Relaxed structures from a DFT study of these cases:
- W on Zn's site with added H near the interface of amorphous HfO2 on amorphous InGaZn4O7
- W on Zn's site near the interface of amorphous HfO2 on amorphous InGaZn4O7

They can include metastable forms and reference structures, such as a clean host or a free molecule. Learned potentials proposed many of the starting structures, and made any amorphous part.

A periodic cell (Ga11Hf40In11O157WZn43, charge +2), relaxed in r2SCAN:
263
Lattice="11 0 0 0 11 0 0 0 26.5684" pbc="T T T"
O 4.364 8.552 0.135
O 0.01 7.098 0.51
O 2.969 6.427 0.617
O 9.724 9.451 0.779
In 1.395 2.515 0.898
O 6.745 8.889 0.955
Zn 7.358 7.043 1.112
O 1.902 9.948 1.116
Zn 0.055 10.788 1.18
O 6.169 5.51 1.264
Zn 5.897 1.754 1.449
O 1.317 4.478 1.494
Zn 2.9 8.307 1.498
In 7.981 10.423 1.62
O 5.211 10.921 1.561
Zn 4.428 5.939 1.982
Zn 3.349 0.048 2.134
O 10.813 1.538 2.062
O 7.784 1.397 2.236
Zn 10.168 7.844 2.161
O 2.57 1.788 2.475
O 5.303 3.251 2.466
O 8.851 4.101 2.645
Zn 5.555 9.048 2.607
Zn 6.87 4.328 2.683
O 8.423 7.233 2.748
Ga 9.237 2.341 2.799
O 4.21 7.745 2.866
Zn 1.444 5.178 3.252
O 3.434 5.381 3.596
O 0.082 6.513 3.611
O 7.034 9.935 3.591
In 3.693 3.187 3.72
Zn 0.943 1.83 3.771
O 10.265 9.185 3.824
O 3.942 10.538 3.978
In 9.002 5.694 4.105
Zn 5.744 0.225 4.361
O 1.68 3.517 4.419
O 9.907 1.871 4.517
O 2.162 8.351 4.502
Zn 8.22 8.727 4.519
O 7.036 4.887 4.578
Ga 3.558 6.986 4.643
Ga 0.378 7.959 4.737
Zn 10.137 10.933 4.687
O 5.006 2.048 4.976
O 1.219 0.276 5.113
Ga 2.699 10.011 5.173
Zn 6.325 3.37 5.448
O 8.262 7.185 5.645
O 5.038 7.395 5.657
O 10.04 4.965 5.842
Zn 1.038 4.674 5.91
O 8.854 10.348 6.026
Zn 9.541 3.075 6.1
Zn 6.496 6.149 6.078
O 2.383 6.102 6.2
O 5.969 10.85 6.364
O 0.085 7.957 6.552
Ga 1.125 1.323 6.682
Zn 4.62 1.321 6.726
O 7.738 2.416 6.677
Zn 5.342 8.984 6.691
Ga 7.673 0.499 6.864
O 0.426 2.989 6.916
O 5.325 4.518 6.858
O 3.238 9.46 6.89
In 9.45 6.56 7.298
Zn 10.152 9.572 7.311
O 2.814 1.109 7.395
Zn 3.671 5.283 7.473
Zn 1.964 7.695 7.52
O 0.05 0.272 7.768
O 7.62 5.528 7.943
In 6.622 3.622 8.321
O 6.321 8.327 8.303
O 5.175 2.053 8.456
Ga 2.65 10.466 8.487
O 7.77 0.28 8.682
Zn 0.59 3.91 8.691
O 9.357 8.409 8.711
O 10.687 5.639 8.759
O 3.425 6.917 8.799
O 2.553 4.176 8.89
O 1.47 9.08 8.916
Zn 3.286 2.391 9.184
Zn 4.585 8.372 9.328
Zn 5.795 0.566 9.469
Ga 0.235 0.897 9.505
In 6.678 6.432 9.576
O 4.221 10.279 9.592
In 7.645 9.353 9.73
O 10.652 2.587 9.777
O 2.047 0.793 9.85
O 5.228 5.004 10.143
In 10.838 8.891 10.215
O 7.266 3.126 10.316
Zn 8.314 1.398 10.377
In 3.189 5.591 10.428
Ga 10.192 5.949 10.474
O 10.178 10.883 10.602
O 5.96 8.041 10.802
O 8.335 6.062 10.914
O 6.913 0.053 10.99
O 4.018 2.171 11.059
O 0.47 7.14 11.202
Zn 5.522 3.412 11.301
In 3.444 0.084 11.497
O 8.846 8.817 11.46
Zn 8.432 4.095 11.598
Zn 10.858 2.708 11.701
O 10.397 4.601 11.707
O 1.78 9.965 12.133
O 9.052 2.065 12.151
O 2.263 4.693 12.154
O 3.564 7.075 12.307
Zn 1.871 8.085 12.295
Zn 9.379 10.468 12.339
Zn 2.738 2.781 12.432
Ga 5.118 8.089 12.439
Zn 8.167 7.346 12.474
Zn 6.419 0.175 12.804
O 4.909 9.911 12.791
Zn 0.592 5.527 12.959
O 1.015 2.027 13.063
O 4.941 4.068 13.175
O 6.393 7.127 13.421
O 3.595 1.103 13.498
O 8.071 4.193 13.594
Zn 3.48 5.361 13.554
O 6.456 1.913 13.699
Zn 1.242 10.972 13.707
O 8.289 0.115 13.789
Ga 8.316 2.159 13.85
O 9.629 6.63 13.75
O 10.515 9.459 13.841
Zn 6.356 5.121 13.864
O 1.105 7.34 14.044
O 0.101 4.578 14.622
Zn 4.1 10.428 14.632
Hf 4.738 2.383 14.671
W 10.384 7.959 14.834
O 8.28 8.441 14.808
O 2.862 3.271 14.895
Hf 0.839 2.736 15.02
O 4.55 8.39 14.964
O 2.253 9.846 15.104
Hf 9.167 4.892 15.159
O 9.566 2.6 15.277
O 3.196 5.889 15.419
O 0.598 0.759 15.481
Hf 2.651 7.843 15.542
Hf 6.375 7.753 15.509
O 7.105 5.857 15.567
Hf 8.399 10.306 15.594
O 4.821 0.769 15.997
O 5.17 3.856 16.063
O 7.564 1.027 16.341
O 9.669 6.647 16.31
O 0.732 7.938 16.336
O 10.028 9.456 16.395
O 6.721 9.569 16.475
O 8.199 4.057 16.72
O 1.457 3.41 16.903
Hf 3.262 4.451 16.86
Hf 1.174 10.385 16.874
O 5.444 6.856 17.189
Hf 6.496 4.963 17.435
O 2.854 8.732 17.368
Hf 8.739 2.228 17.5
Hf 5.959 0.221 17.562
O 2.066 0.774 17.871
Hf 10.313 7.78 17.894
O 10.305 0.897 18.007
O 2.841 6.032 18.181
O 4.804 4.279 18.433
Hf 0.935 2.264 18.541
O 10.18 3.452 18.488
Hf 4.125 7.684 18.512
O 7.813 6.065 18.686
O 8.731 8.708 18.732
O 0.27 9.482 18.675
O 5.002 9.767 18.672
O 7.724 0.591 18.797
O 7.54 3.265 18.883
O 5.171 1.475 19.094
O 2.309 3.673 19.286
O 0.428 6.966 19.361
Hf 9.002 4.698 19.617
Hf 9.484 10.587 19.551
O 5.678 7.357 19.872
Hf 4.22 3.172 20.05
Hf 1.839 5.526 20.087
O 2.475 10.319 20.23
O 2.961 7.496 20.349
Hf 7.687 7.745 20.258
Hf 4.424 10.836 20.326
O 0.835 1.858 20.522
Hf 1.197 8.775 20.468
Hf 7.227 1.926 20.595
O 9.159 1.269 20.738
O 10.885 4.628 20.732
O 8.921 6.383 20.962
O 10.946 10.348 21.045
O 5.867 3.408 21.107
O 3.573 4.934 21.144
O 8.537 9.484 21.092
O 6.245 0.267 21.221
O 3.506 1.496 21.189
O 8.495 3.705 21.247
Hf 10.352 2.665 21.641
Hf 4.783 7.342 21.721
O 4.65 9.414 21.808
Hf 1.764 0.531 21.893
O 10.901 7.905 22.038
O 1.437 5.92 22.24
O 6.762 8.065 22.161
O 1.854 9.424 22.447
Hf 10.208 5.851 22.523
O 5.876 5.865 22.601
O 7.365 2.121 22.764
Hf 9.863 9.768 22.8
Hf 6.404 10.063 22.847
O 10.962 1.112 22.898
O 1.858 3.104 22.98
Hf 6.687 4.032 22.969
Hf 3.013 4.637 23.133
O 10.424 3.873 23.272
O 3.555 7.116 23.303
Hf 1.523 7.707 23.445
O 8.351 5.445 23.49
O 8.245 10.753 23.515
O 4.69 3.501 23.651
O 8.884 8.209 23.769
O 2.339 0.679 23.907
Hf 7.153 7.045 24.099
O 5.648 0.411 24.218
Hf 0.609 2.326 24.536
O 10.975 6.622 24.464
O 5.95 8.754 24.52
O 0.04 9.492 24.527
Hf 7.733 1.416 24.696
Hf 4.082 1.865 24.84
O 2.497 5.559 24.866
O 9.568 1.955 24.982
O 7.329 3.543 24.959
Zn 9.249 4.039 24.974
O 5.651 6.033 25.207
O 2.268 8.373 25.193
Hf 3.96 7.078 25.451
Hf 1.96 10.36 25.498
O 2.449 2.769 25.634
Hf 9.899 8.069 25.631
O 0.054 3.95 25.816
O 3.752 0.102 25.949
O 8.227 7.009 25.904
O 0.736 0.855 26.133
Zn 5.992 4.341 26.247
Hf 5.569 10.086 26.153
O 7.326 0.213 26.277
O 5.304 2.484 26.255
Hf 1.136 5.59 26.411

A periodic cell (Ga11Hf40In11O157WZn43, charge +3, net moment 1 μB), relaxed in r2SCAN:
263
Lattice="11 0 0 0 11 0 0 0 26.5684" pbc="T T T"
O 4.405 8.476 0.145
O 2.976 6.339 0.625
O 10.96 7.055 0.556
In 1.446 2.491 0.867
O 9.73 9.441 0.852
O 6.726 8.915 1.027
Zn 0.144 10.748 1.096
Zn 7.34 7.078 1.151
O 1.914 9.915 1.203
O 6.184 5.518 1.293
Zn 5.884 1.748 1.522
O 1.244 4.442 1.486
Zn 2.882 8.287 1.461
O 5.159 10.935 1.538
In 7.995 10.441 1.63
O 10.837 1.524 2.009
Zn 4.441 5.943 2.011
Zn 3.296 0.003 2.14
O 7.806 1.413 2.217
Zn 10.17 7.864 2.208
O 2.608 1.8 2.462
O 5.361 3.243 2.576
O 8.877 4.112 2.668
Zn 6.908 4.342 2.71
Zn 5.509 9.099 2.656
Ga 9.275 2.348 2.757
O 8.416 7.243 2.793
O 4.193 7.744 2.882
Zn 1.454 5.162 3.227
O 3.438 5.371 3.605
O 7.021 9.967 3.625
Zn 0.955 1.814 3.721
O 0.095 6.505 3.65
In 3.703 3.176 3.753
O 10.245 9.169 3.896
O 3.964 10.529 3.992
In 9.016 5.699 4.135
O 1.681 3.493 4.414
Zn 5.739 0.205 4.465
O 9.923 1.877 4.49
Zn 8.195 8.71 4.502
O 7.057 4.894 4.615
Ga 3.551 6.993 4.648
O 2.164 8.366 4.557
Zn 10.122 10.945 4.676
Ga 0.388 7.953 4.775
O 5.008 2.035 5.042
O 1.241 0.288 5.094
Ga 2.716 10.025 5.191
Zn 6.339 3.365 5.461
O 8.242 7.206 5.689
O 5.008 7.405 5.728
Zn 1.006 4.664 5.872
O 10.014 4.968 5.884
O 8.838 10.419 6.042
Zn 9.525 3.062 6.091
O 2.343 6.082 6.132
Zn 6.485 6.161 6.081
O 5.944 10.825 6.476
Ga 1.15 1.343 6.645
O 0.085 7.974 6.595
O 7.724 2.437 6.717
Zn 4.632 1.355 6.803
Ga 7.65 0.527 6.91
O 0.413 2.986 6.907
O 5.332 4.513 6.857
Zn 5.274 8.947 6.87
O 3.222 9.496 6.931
In 9.426 6.574 7.338
Zn 10.111 9.604 7.281
O 2.815 1.142 7.41
Zn 3.666 5.302 7.372
Zn 1.932 7.719 7.503
O 0.125 0.25 7.752
O 7.586 5.601 8.036
In 6.571 3.701 8.395
Ga 2.63 10.526 8.517
O 5.155 2.092 8.551
O 3.378 6.869 8.625
O 6.119 8.347 8.645
O 7.745 0.307 8.727
Zn 0.586 3.967 8.655
O 9.29 8.457 8.675
O 10.67 5.676 8.794
O 2.546 4.164 8.897
O 1.541 9.088 9
Zn 3.278 2.404 9.277
Ga 0.25 0.996 9.446
Zn 5.772 0.555 9.493
Zn 4.292 8.354 9.497
O 10.619 2.664 9.732
In 6.745 6.472 9.735
O 4.188 10.316 9.672
In 7.646 9.404 9.815
O 2.046 0.856 9.875
O 5.269 5.014 10.136
In 10.805 8.963 10.146
In 3.229 5.623 10.322
Zn 8.27 1.46 10.398
O 7.29 3.205 10.368
Ga 10.266 5.975 10.543
O 10.199 10.997 10.53
O 6.882 0.09 11.032
O 8.451 6.091 11.081
O 3.993 2.192 11.217
O 0.466 7.246 11.151
O 3.668 7.592 11.332
O 6.531 7.921 11.276
Zn 5.561 3.426 11.365
O 9.025 8.946 11.412
In 3.447 0.112 11.585
Zn 10.837 2.703 11.652
Zn 8.5 4.153 11.717
O 10.56 4.634 11.764
Zn 1.956 8.138 12.061
O 9.028 2.13 12.174
O 2.509 4.957 12.195
O 1.801 10.016 12.252
Zn 9.487 10.651 12.281
Ga 5.113 8.047 12.407
Zn 2.704 2.962 12.459
Zn 8.147 7.621 12.48
Zn 6.481 0.086 12.879
O 4.955 9.832 12.867
O 1.012 2.051 12.984
Zn 0.772 5.427 13.041
O 5.087 3.951 13.231
O 8.353 0.139 13.746
O 3.49 0.834 13.73
O 8.176 4.226 13.699
Zn 3.693 5.292 13.748
O 5.3 6.729 13.72
Zn 1.467 0.042 13.812
O 6.458 1.827 13.814
O 1.339 7.257 13.807
O 10.361 9.461 13.75
Ga 8.324 2.148 13.914
Zn 6.454 5.03 14.017
O 7.434 8.465 14.192
O 9.633 6.816 14.402
O 2.842 3.268 14.49
Hf 4.704 2.341 14.69
O 0.069 4.584 14.663
W 10.919 8.062 14.701
Zn 4.202 10.336 14.722
Hf 0.867 2.737 14.957
O 9.652 2.519 15.309
Hf 8.29 9.912 15.332
Hf 9.192 4.854 15.418
O 4.152 8.561 15.385
O 1.471 9.263 15.406
O 0.847 0.758 15.496
O 3.128 5.789 15.524
Hf 6.003 7.651 15.511
O 7.152 5.939 15.708
O 4.904 0.743 16.064
O 5.014 3.783 16.121
Hf 2.524 7.594 16.156
O 9.868 8.976 16.244
O 7.735 0.637 16.276
O 7.825 3.673 16.413
O 0.538 7.134 16.351
O 6.671 9.35 16.482
O 1.625 3.299 16.782
Hf 3.277 4.465 17.062
Hf 1.074 10.507 17.122
Hf 8.754 2.067 17.346
O 5.267 6.812 17.269
O 9.535 5.747 17.355
Hf 6.071 0.098 17.535
Hf 6.511 4.849 17.503
O 2.566 8.826 17.797
O 10.439 0.729 17.902
Hf 10.22 7.541 17.874
O 2.151 0.814 18.011
O 2.795 6.202 18.087
O 10.167 3.277 18.2
Hf 0.967 2.333 18.543
O 4.838 4.33 18.528
O 7.607 3.222 18.749
Hf 4.173 7.795 18.671
O 8.645 8.547 18.727
O 0.122 9.4 18.683
O 4.999 9.76 18.689
O 7.791 0.565 18.774
O 7.5 5.883 18.968
O 5.253 1.457 19.092
O 2.429 3.734 19.106
Hf 9.13 4.682 19.391
O 0.484 6.967 19.382
Hf 9.471 10.509 19.57
O 5.673 7.438 19.951
Hf 4.281 3.148 20.084
Hf 1.804 5.496 20.113
Hf 7.721 7.627 20.298
Hf 1.196 8.741 20.331
Hf 4.493 10.895 20.349
O 0.074 4.414 20.365
O 2.552 10.221 20.433
O 0.896 1.809 20.472
Hf 7.353 1.966 20.545
O 2.989 7.454 20.459
O 9.251 1.191 20.729
O 9.112 6.334 20.903
O 8.677 3.622 21.004
O 5.937 3.405 21.117
O 8.678 9.38 21.088
O 0.066 10.312 21.056
O 6.33 0.287 21.221
O 3.54 1.513 21.179
O 3.499 4.794 21.198
Hf 10.434 2.721 21.605
Hf 4.81 7.394 21.789
Hf 1.772 0.557 21.906
O 4.676 9.463 21.86
O 0.106 7.979 22.045
O 1.364 5.85 22.233
O 6.806 8.095 22.202
O 5.884 5.874 22.573
O 7.492 2.21 22.745
Hf 10.068 6.039 22.714
O 1.62 3.068 22.802
Hf 9.955 9.764 22.785
O 10.934 1.064 22.901
Hf 6.394 10.098 22.873
O 1.851 9.642 23.033
Hf 6.535 3.993 23.057
Hf 2.841 4.521 23.122
O 10.332 4.014 23.175
O 3.588 7.175 23.352
Hf 1.602 7.634 23.491
O 8.27 10.663 23.513
O 4.587 3.448 23.637
O 8.242 5.384 23.555
O 9.049 7.937 23.614
O 2.384 0.927 23.871
Hf 7.13 7.056 24.104
O 5.7 0.498 24.215
Hf 0.586 2.31 24.531
O 0.031 6.638 24.544
O 5.983 8.782 24.536
Hf 7.776 1.366 24.669
O 10.84 9.571 24.672
O 2.438 5.592 24.802
Hf 4.084 1.846 24.923
Zn 9.196 3.992 24.918
O 9.592 1.953 24.993
O 7.25 3.44 25.015
Hf 1.92 10.326 25.134
O 5.649 5.974 25.184
O 2.187 8.29 25.312
Hf 3.951 7.017 25.489
O 2.423 2.889 25.569
O 0.017 3.974 25.748
Hf 9.908 8.065 25.69
O 3.718 10.982 25.814
O 8.163 7.136 25.908
O 0.836 0.826 26.057
Hf 5.557 10.065 26.192
O 7.329 0.197 26.267
Zn 5.983 4.319 26.314
O 5.176 2.523 26.398
Hf 1.107 5.574 26.405

A periodic cell (Ga11Hf40In11O157WZn43, charge +4), relaxed in HSE06:
263
Lattice="11 0 0 0 11 0 0 0 26.5684" pbc="T T T"
O 4.405 8.477 0.151
O 10.958 7.053 0.548
O 2.966 6.355 0.619
In 1.463 2.483 0.858
O 9.732 9.445 0.86
O 6.731 8.913 1.02
Zn 7.343 7.071 1.138
Zn 0.164 10.744 1.083
O 6.178 5.514 1.304
O 1.902 9.912 1.329
Zn 2.872 8.287 1.446
Zn 5.902 1.74 1.496
O 1.256 4.431 1.468
O 5.153 10.929 1.539
In 7.99 10.439 1.598
O 10.863 1.532 2.006
Zn 4.436 5.978 2.002
Zn 3.299 0.013 2.171
O 7.84 1.392 2.205
Zn 10.18 7.858 2.201
O 2.62 1.821 2.461
O 5.399 3.203 2.608
Zn 5.507 9.111 2.629
Ga 9.296 2.338 2.739
O 8.885 4.098 2.684
Zn 6.915 4.345 2.708
O 8.432 7.219 2.796
O 4.188 7.759 2.898
Zn 1.475 5.154 3.203
O 3.454 5.375 3.608
O 7.026 9.958 3.62
Zn 0.972 1.822 3.72
In 3.72 3.178 3.732
O 0.11 6.493 3.666
O 10.243 9.156 3.919
O 3.961 10.545 4.029
In 9.033 5.679 4.131
O 1.71 3.497 4.413
Zn 8.2 8.656 4.431
Zn 5.742 0.19 4.479
O 9.937 1.876 4.478
O 7.077 4.885 4.62
Ga 3.558 7.002 4.644
O 2.164 8.361 4.608
Zn 10.114 10.944 4.678
Ga 0.388 7.942 4.784
O 1.246 0.296 5.113
O 4.999 2.054 5.057
Ga 2.71 10.029 5.208
Zn 6.338 3.369 5.471
O 8.25 7.193 5.689
O 5.002 7.404 5.745
Zn 1.016 4.656 5.864
O 10.017 4.964 5.882
Zn 6.489 6.166 6.049
Zn 9.536 3.054 6.078
O 2.35 6.074 6.147
O 8.856 10.472 6.071
O 5.954 10.839 6.49
O 0.072 7.961 6.6
Ga 1.15 1.338 6.664
O 7.728 2.449 6.735
Zn 4.624 1.361 6.805
Ga 7.652 0.545 6.931
O 0.422 2.982 6.912
O 5.354 4.532 6.877
Zn 5.272 8.956 6.878
O 3.23 9.512 6.947
In 9.422 6.563 7.332
Zn 10.105 9.601 7.275
O 2.814 1.143 7.425
Zn 3.684 5.329 7.382
Zn 1.935 7.72 7.507
O 0.143 0.242 7.773
O 7.597 5.603 8.077
In 6.568 3.717 8.403
O 5.163 2.107 8.547
Ga 2.622 10.526 8.529
O 3.379 6.874 8.65
O 7.736 0.31 8.742
Zn 0.581 3.964 8.67
O 6.12 8.354 8.661
O 9.273 8.461 8.669
O 10.641 5.666 8.795
O 2.545 4.17 8.928
O 1.526 9.092 8.995
Zn 3.276 2.402 9.281
Zn 5.757 0.566 9.495
Ga 0.26 0.981 9.466
Zn 4.296 8.356 9.527
O 10.641 2.647 9.743
In 6.752 6.476 9.749
O 4.181 10.32 9.683
In 7.635 9.414 9.81
O 2.053 0.849 9.882
O 5.273 5.032 10.133
In 10.784 8.962 10.12
In 3.241 5.626 10.331
Zn 8.242 1.47 10.42
O 7.279 3.219 10.359
Ga 10.253 5.983 10.542
O 10.224 10.976 10.548
O 6.867 0.088 11.026
O 8.445 6.095 11.083
O 0.444 7.268 11.119
O 3.998 2.176 11.212
O 3.663 7.585 11.346
O 6.507 7.913 11.265
Zn 5.551 3.431 11.363
O 8.999 8.945 11.381
In 3.447 0.109 11.591
Zn 10.821 2.706 11.668
Zn 8.5 4.165 11.737
O 10.559 4.644 11.751
Zn 1.937 8.137 12.055
O 9.01 2.141 12.171
O 2.516 4.953 12.184
O 1.825 10.015 12.259
Zn 9.484 10.621 12.286
Ga 5.107 8.04 12.421
Zn 2.72 2.955 12.473
Zn 8.125 7.639 12.475
Zn 6.484 0.084 12.877
O 4.957 9.828 12.858
O 1.016 2.061 12.982
Zn 0.772 5.409 13.045
O 5.084 3.94 13.224
O 8.353 0.135 13.741
O 3.506 0.831 13.714
O 8.169 4.222 13.709
O 5.306 6.723 13.721
Zn 1.485 0.049 13.812
O 6.459 1.823 13.817
Zn 3.697 5.285 13.753
O 1.308 7.255 13.792
O 10.342 9.433 13.754
Ga 8.321 2.144 13.921
Zn 6.437 4.991 14.074
O 7.425 8.464 14.186
O 9.638 6.812 14.429
O 2.846 3.254 14.495
Hf 4.708 2.334 14.697
O 0.061 4.569 14.657
W 10.914 8.054 14.71
Zn 4.219 10.334 14.724
Hf 0.868 2.733 14.964
O 9.647 2.513 15.306
Hf 8.288 9.907 15.33
Hf 9.192 4.849 15.43
O 4.149 8.551 15.372
O 1.455 9.25 15.408
O 0.853 0.755 15.491
O 3.117 5.791 15.518
Hf 5.998 7.644 15.514
O 7.153 5.936 15.717
O 4.91 0.738 16.057
O 5.016 3.8 16.101
Hf 2.525 7.594 16.162
O 9.86 8.963 16.241
O 7.739 0.626 16.277
O 0.538 7.135 16.348
O 7.824 3.67 16.414
O 6.669 9.348 16.469
O 1.626 3.305 16.778
Hf 3.278 4.472 17.061
Hf 1.074 10.512 17.123
Hf 8.754 2.063 17.347
O 5.264 6.813 17.266
O 9.54 5.746 17.36
Hf 6.075 0.094 17.537
Hf 6.515 4.846 17.51
O 2.58 8.83 17.789
O 10.438 0.727 17.901
Hf 10.223 7.543 17.875
O 2.14 0.826 18.004
O 2.799 6.211 18.078
O 10.164 3.273 18.186
Hf 0.964 2.345 18.539
O 4.836 4.317 18.513
O 7.611 3.223 18.745
Hf 4.178 7.796 18.673
O 8.655 8.545 18.734
O 0.126 9.398 18.675
O 5.01 9.758 18.691
O 7.792 0.567 18.768
O 7.504 5.884 18.966
O 5.252 1.448 19.086
O 2.432 3.742 19.092
Hf 9.131 4.678 19.384
O 0.49 6.973 19.382
Hf 9.473 10.51 19.567
O 5.673 7.436 19.957
Hf 4.277 3.146 20.078
Hf 1.801 5.498 20.111
O 0.075 4.407 20.344
Hf 7.722 7.625 20.296
Hf 1.198 8.742 20.33
Hf 4.496 10.896 20.345
O 2.553 10.22 20.429
O 0.894 1.817 20.468
Hf 7.355 1.966 20.545
O 2.993 7.454 20.453
O 9.252 1.19 20.722
O 9.112 6.33 20.896
O 8.679 3.615 20.995
O 0.061 10.309 21.047
O 5.934 3.402 21.109
O 8.674 9.381 21.086
O 6.326 0.287 21.218
O 3.535 1.512 21.159
O 3.486 4.78 21.19
Hf 10.432 2.724 21.6
Hf 4.81 7.404 21.792
Hf 1.767 0.562 21.883
O 4.678 9.466 21.859
O 0.102 7.981 22.044
O 1.36 5.856 22.225
O 6.803 8.095 22.203
O 5.87 5.88 22.589
O 7.482 2.208 22.74
Hf 10.054 6.045 22.71
O 1.61 3.086 22.813
Hf 9.946 9.757 22.774
O 10.943 1.071 22.893
Hf 6.392 10.099 22.868
Hf 6.527 3.993 23.045
O 1.84 9.646 23.013
Hf 2.838 4.531 23.116
O 10.321 4.027 23.16
O 3.575 7.171 23.343
O 8.23 5.391 23.545
Hf 1.592 7.632 23.486
O 8.266 10.659 23.516
O 4.578 3.453 23.636
O 9.047 7.935 23.613
O 2.401 0.937 23.84
Hf 7.124 7.057 24.105
O 5.699 0.498 24.216
Hf 0.583 2.316 24.527
O 0.031 6.643 24.541
O 5.969 8.784 24.529
Hf 7.771 1.368 24.656
O 10.844 9.562 24.659
O 2.436 5.603 24.801
Hf 4.084 1.846 24.918
Zn 9.189 3.988 24.9
O 9.586 1.96 24.981
O 7.24 3.44 24.998
Hf 1.916 10.339 25.067
O 5.642 5.994 25.197
O 2.199 8.316 25.292
Hf 3.942 7.032 25.479
O 2.418 2.878 25.57
O 0.015 3.976 25.736
Hf 9.911 8.064 25.681
O 3.704 10.977 25.799
O 8.169 7.135 25.903
O 0.847 0.817 26.042
Hf 5.545 10.066 26.184
O 7.309 0.208 26.265
Zn 5.972 4.328 26.297
O 5.166 2.531 26.396
Hf 1.102 5.568 26.393
